DFT results

r2SCAN with HSE06 band edges predicts that Ti2AlC in contact with GaSb(001) (remark: this method failed a lab check: a barrier's change between two contacts on one III–V crystal; this method failed a lab check: a barrier's change between two nitrides or other such compounds on Si or Ge) has an n-type Schottky barrier of 0.442 eV and a p-type Schottky barrier of 0.0954 eV.
r²SCAN predicts that Zr2TaC2 in C2/c, #15 has a mass per unit volume of 8.71 g/cm3, a ΔE vs. competing phases of 48 meV atom⁻¹, a crystal binding energy relative to isolated atoms of 7.73 eV per atom and an electronic DOS g(EF) of 0.32 per eV per atom.
r2SCAN+rVV10 gives MgRh2O4(111) on top of InGaO3(0001) a work of interfacial separation of 2.17 J m⁻², a closest atomic contact across the interface of 1.93 angstrom and an interface dipole (ID) of -2.22 eV.
r2SCAN+rVV10 predicts that PtS2 on InSe has an interlayer adhesion energy of 12.8 meV/Å^2, an interlayer separation of 3.32 angstrom and an interfacial dipole shift of 0.0561 eV.
r2SCAN+rVV10 predicts that Li3P(0001) on top of InP(111)B has a work of interfacial separation of 1.40 J m⁻², a closest atomic contact across the interface of 2.58 angstrom and an interface dipole (ID) of -1.74 eV.
r2SCAN+rVV10 gives Al(111) on top of Ag2BaSnS4(001) (remark: this method failed a lab check: work of separation) a work of interfacial separation of 0.655 J m⁻².
r2SCAN+rVV10 predicts that Pd(111) on top of MnTe(0001) (remark: this method failed a lab check: work of separation) has a work of interfacial separation of 2.30 J m⁻².
r²SCAN predicts that Ag in contact with SiGe(001) has an interface energy per unit area of 0.816 J m⁻².
r2SCAN+rVV10 gives PbTi3O7(100) on top of Bi2GeTe4(0001), lattice match 2 a work of interfacial separation of 0.239 J m⁻², a closest atomic contact across the interface of 3.27 angstrom and an interface dipole (ID) of -0.0251 eV.
r2SCAN+rVV10 gives MoB(001) on top of Ru(10-10) a work of interfacial separation of 5.28 J m⁻², a closest atomic contact across the interface of 1.97 angstrom and a ΔΦ (MoB relative to Ru) of -0.175 eV.
r2SCAN+rVV10 predicts that Ta5Ge3(110) on top of cubic C(110) has a closest atomic contact across the interface of 1.96 angstrom.
r2SCAN+rVV10 gives Pd3Te2(010) on top of tetragonal PbTiO3(100) a closest atomic contact across the interface of 2.33 angstrom and an interface dipole (ID) of 0.00142 eV.
r2SCAN+rVV10 predicts that TlBr(110) on top of BaSnO3(110), lattice match 4 has a work of interfacial separation of 0.972 J m⁻², a closest atomic contact across the interface of 2.57 angstrom and an interface dipole (ID) of -0.501 eV.
r²SCAN gives the (211) surface of LiNi4Cd8 in I4/mmm (no spin) a specific surface energy of 1.03 J m⁻².
r2SCAN+rVV10 with HSE06 band edges predicts that Pnna SnWO4(010) on P63mc GaN(11-20) has an Ev(SnWO4) - Ev(GaN) of 0.807 eV and an Ec(SnWO4) - Ec(GaN) of -0.615 eV.
r²SCAN gives BaZr(BO3)2 in R-3c, #167 a bulk modulus B0 of 98 GPa.